formula & space group & theory & bulk modulus B [GPa] \\
\hline
HfZrTiTe6 & P312 & HSE06+D3(BJ) & 38 \\
In4PAs3 & P3m1 & PET-OMat-S (machine-learned potential) & 50 \\
In3GaAs3Sb & Pm & PET-MAD-S 1.6 (machine-learned potential) & 53 \\
PbSiGe2 & C2/m & PBEsol & 55 \\
NaCdBi & F-43m & PBEsol & 32 \\
NiCuZnAl & F-43m & PBEsol & 154 \\
WNb2Mo3 & P4/mmm & PBEsol & 253 \\
NaLi5O6 & Cm & PBEsol & 59 \\